DFT results

crystal	space group	case	functional	remark	DOS near EF (about ±0.4 eV) [states/eV per atom]
Zr₄WC₅	R-3m, no. 166	Hᵢ⁰, 30-atom cell	WC	-	0.192
Nb₄S₅Se₃	P3m1, no. 156	-	r²SCAN	doubtful: the average over energy may be far from the value at the Fermi level itself, and can even change the other way	0.673
ZrSe	P6₃/mmc, no. 194	Hf_Zr, 1 in 18	r²SCAN	-	0.379
GaAlNAs	P3m1	Sn substituting for Ga, 1 in 9	GGA-PBE	-	0.162
NbMoS₂Se₂	P-6m2, no. 187	Vac_S⁰, 24-atom cell	r²SCAN	doubtful	0.245
LaNiBN	P4/nmm, no. 129	-	r²SCAN	-	0.414
Zr₃Sn	Fm-3m, no. 225	Vac_Sn⁰, 32-atom cell	r²SCAN+SOC	-	1.240
C15 HfZn2	Fd-3m	-	GGA-PBEsol	doubtful	0.883
LuNi₂B₂C	I4/mmm, no. 139	-	r²SCAN	doubtful: the average over energy may be far from the value at the Fermi level itself, and can even change the other way	0.386
FeCoSi4	R-3m	neutral Fe-on-Co antisite, 24-atom cell	GGA-PBE	-	0.634
TaMoN₂	P3m1, no. 156	C_N (site 4 of 4), 25% C	RPBE	-	0.350
LaRu2Al2B	P4/mmm	neutral Ru-on-Al antisite, 24-atom cell	GGA-PBEsol	-	0.549